{"formula": "gaseous Fe(CO)4(thf)", "case": "thf: tetrahydrofuran", "xc": "ωB97M-V//PBE0-D3(BJ)", "multiplicity (2S + 1) of the ground state": 1}
{"formula": "gaseous Ir(hfac)(CO)⁻", "case": "anion of: carbonyl(hexafluoroacetylacetonato)iridium", "xc": "ωB97M-V//ωB97X-D3(BJ)", "multiplicity of the most stable spin state": 2}
{"formula": "gaseous Cu(iPr-amd)", "case": "iPr-amd: N,N'-diisopropylacetamidinate", "xc": "ωB97M-V//PBE0-D3(BJ)", "multiplicity of the electronic ground state": 1}
{"formula": "gaseous WOCl2", "xc": "ωB97M-V//PBE0-D3(BJ)", "remark": "a ground state's spin is unsure", "multiplicity of the electronic ground state": 3}
{"formula": "gaseous TeH⁺", "case": "cation of: tellurium monohydride", "xc": "ωB97M-V//ωB97X-D3(BJ)", "multiplicity of the most stable spin state": 3}
{"formula": "gaseous IrBr(CO)", "case": "name: bromo(carbonyl)iridium", "xc": "ωB97M-V//ωB97X-D3(BJ)", "multiplicity of the most stable spin state": 3}
{"formula": "gaseous RhH3", "case": "name: rhodium trihydride", "xc": "ωB97M-V//ωB97X-D3(BJ)", "multiplicity of the most stable spin state": 1}
{"formula": "gaseous MnMe(CO)⁻", "case": "anion of: carbonyl(methyl)manganese", "xc": "ωB97M-V//ωB97X-D3(BJ)", "remark": "spin-contaminated", "multiplicity of the most stable spin state": 4}